baddeleyite-type HfO₂, In_Hf-Al_Hf associate, charge -1, spin 1/2, about C1 symmetry, nucleus: Hf with 7 O at 2.03 to 2.28 Å, 3.68 Å from the atom with the most spin / HSE (remark: this charge is never the stable one; the isotropic part lacks core polarization) / isotropic ¹⁷⁷Hf hyperfine coupling a -3.72 MHz / axial ¹⁷⁷Hf hyperfine coupling b (A∥ = a + 2b) 0.95 MHz
tetragonal Hf1 O4 Si1 in I4₁/amd, P_Si-B_Si associate, charge +1, spin 1/2, about Cs symmetry, nucleus: Hf with 8 O at 2.07 to 2.34 Å, 3.91 Å from the atom with the most spin / r²SCAN on HSE06 geometries (remark: the isotropic part lacks core polarization) / isotropic ¹⁷⁷Hf hyperfine coupling a -3.37 MHz / axial ¹⁷⁷Hf hyperfine coupling b (A∥ = a + 2b) 0.24 MHz
Hf1 O4 Zr1 in Pc, N_O-N_O associate, polar orthorhombic phase, Hf and Zr in alternate (001) planes, charge +3, spin 1/2, on the O site with 2 Hf and 1 Zr at a mean 2.11 Å and the O site with 2 Hf and 2 Zr at a mean 2.19 Å, about C1 symmetry, nucleus: Hf with 6 O at 1.96 to 2.35 Å and 2 N at 2.21 to 2.70 Å, 2.7 Å from the atom with the most spin / r²SCAN on HSE06 geometries (remark: the isotropic part lacks core polarization) / isotropic ¹⁷⁷Hf hyperfine coupling a 66.5 MHz / axial ¹⁷⁷Hf hyperfine coupling b (A∥ = a + 2b) 6.34 MHz
alpha-quartz SiO2 in P3221, C on Si's site next to Hf on Si's site, charge +1, spin 1/2, about C1 symmetry, nucleus: Hf with 4 O at 1.89 to 2.04 Å, part of the defect, 2.94 Å from the atom with the most spin / r²SCAN on HSE06 geometries (remark: the isotropic part lacks core polarization) / isotropic ¹⁷⁷Hf hyperfine coupling a -0.93 MHz / axial ¹⁷⁷Hf hyperfine coupling b (A∥ = a + 2b) -0.16 MHz